A neutral nickel vacancy in Ti₆NiPd (No. 99) was studied in r2SCAN meta-GGA, where its total magnetic moment change ΔM upon vacancy formation equals 0.44 μ_B.

A neutral silver vacancy in KBaAgGeTe₄ (No. 23) was studied in r2SCAN+rVV10, where its total magnetic moment change ΔM upon vacancy formation equals 0.00 μ_B.

Within r2SCAN meta-GGA, a neutral nitrogen vacancy in CaGd₃Y₄N₈ (No. 139) is found to have a total magnetic moment change ΔM upon vacancy formation of 2.88 μ_B.

A neutral S vacancy in LaBiO2S (I4mm) was studied in r2SCAN+rVV10, where its total magnetic moment change ΔM upon vacancy formation equals 0.00 μ_B.

Within r2SCAN meta-GGA, a neutral Nb vacancy in K3Sr2NbO6 (Fddd) is found to have a total magnetic moment change ΔM upon vacancy formation of 1 μ_B.

A neutral tellurium vacancy in KSr₂YTe₄ (No. 65) was studied in r2SCAN+rVV10, where its total magnetic moment change ΔM upon vacancy formation equals 0.00 μ_B.

Within r2SCAN meta-GGA, a neutral Ni vacancy in TaNi2Pt (I4/mmm) is found to have a total magnetic moment change ΔM upon vacancy formation of 0.00 μ_B.

Within r2SCAN meta-GGA, a neutral calcium vacancy in CaRh₃Ga₂ (No. 191) is found to have a total magnetic moment change ΔM upon vacancy formation of 0.00 μ_B.